Simulation summary

Bi6IrO12 [R-3] was studied in r2SCAN, where its net magnetisation per magnetic atom with non-collinear spins allowed equals 0.00 μ_B.
CuBa₂SbO₆ [#225] was studied in r²SCAN+U, where its net magnetisation per magnetic atom with non-collinear spins allowed equals 0.00 μ_B.
Within r2SCAN, SrGeIrO6 [P312] is found to have a net magnetisation per magnetic atom with non-collinear spins allowed of 0.00 μ_B.
MnOs2O6 [Pbcn] was studied in r²SCAN+U, where its net magnetisation per magnetic atom with non-collinear spins allowed equals 0.00 μ_B.
Within r2SCAN, CaNb₃O₆ (calcium niobium oxide) [#71] is found to have a net magnetisation per magnetic atom with non-collinear spins allowed of 0.00 μ_B.
Cu₅MnRh₆O₁₃ (copper manganese rhodium oxide) [#187] was studied in r²SCAN+U, where its net magnetisation per magnetic atom with non-collinear spins allowed equals 0.00 μ_B.
Cu₂O₃ (copper oxide) [#167] was studied in r²SCAN+U, where its net magnetisation per magnetic atom with non-collinear spins allowed equals 0.00 μ_B.
Within r²SCAN+rVV10, Tl₄Os₃TaO₁₂ (thallium osmium tantalum oxide) [#5] is found to have a net magnetisation per magnetic atom with non-collinear spins allowed of 0.00 μ_B.
Within r²SCAN+U, MnMo₂O₄ (manganese molybdenum oxide) [#227] is found to have a net magnetisation per magnetic atom with non-collinear spins allowed of 0.00 μ_B.
Within r2SCAN, Ru₂TiCrSrBa₂KO₁₂ [#11] is found to have a net magnetisation per magnetic atom with non-collinear spins allowed of 0.00 μ_B.
LiCa2Cu4FeO8 [P-4m2] was studied in r²SCAN+U, where its net magnetisation per magnetic atom with non-collinear spins allowed equals 0.00 μ_B.
Within r²SCAN+U, Cu₂Co₅O₈ (copper cobalt oxide) [#10] is found to have a net magnetisation per magnetic atom with non-collinear spins allowed of 0.00 μ_B.
Within r²SCAN+rVV10, CrPS₄ [#12] is found to have a net magnetisation per magnetic atom with non-collinear spins allowed of 0.00 μ_B.
MnCH3PO3·H2O [Pnma] was studied in r²SCAN+rVV10, where its net magnetisation per magnetic atom with non-collinear spins allowed equals 0.00 μ_B.